Calculated properties

[DFT (PBE)] HfTa3Se5O3 [Pmm2] (remark: doubtful: it includes the strain energy of another functional's geometry): formation energy from the elements = -1.4 eV atom⁻¹
[rev-vdW-DF2] ZrHf3SeS7, atomically thin sheet: formation energy from the elements = -1.7 eV atom⁻¹
[PBE+D3(BJ)] monoclinic Sn2S3Se [Cm]: formation energy from the elements = -0.5 eV atom⁻¹
[revPBE+D3(BJ)] monoclinic In6Se3Te2S [Cm], atomically thin sheet, 1-layer slab (remark: doubtful: it includes the strain energy of another functional's geometry): formation energy from the elements = -0.3 eV atom⁻¹
[r2SCAN+D3(BJ)] cubic Zn2KRbF6 [Fm-3m]: formation energy from the elements = -2.8 eV atom⁻¹
[DFT (PBEsol)] cubic Zn3Na2Te4 [P-43m]: formation energy from the elements = -0.4 eV atom⁻¹
[optB88-vdW] tetragonal sodium metaniobate [P4/mbm] (remark: doubtful: it includes the strain energy of another functional's geometry): formation energy from the elements = -2.7 eV atom⁻¹ [expt.: NaNbO3 (rhombic, Pbcm): formation enthalpy -1325 kJ/mol (298 K)]
[DFT (PBEsol)] monoclinic hafnium zirconate (HfZrO4) [Pc]: formation energy from the elements = -3.5 eV atom⁻¹
[PET-OMat-S+D3(BJ) (machine-learned potential)] cubic Al4Sb3As [P-43m]: formation energy from the elements = -0.1 eV atom⁻¹
[DFT (PBE)] cubic trizirconium tetranitride (Zr3N4) [I-43d] (remark: doubtful: it includes the strain energy of another functional's geometry): formation energy from the elements = -1.4 eV atom⁻¹
[r2SCAN+SOC] monoclinic NbTaC2 [C2/m] (remark: doubtful: it includes the strain energy of another functional's geometry): formation energy from the elements = -0.7 eV atom⁻¹
[TPSS] Mg2CdAs2 [P-4m2]: formation energy from the elements = -0.4 eV atom⁻¹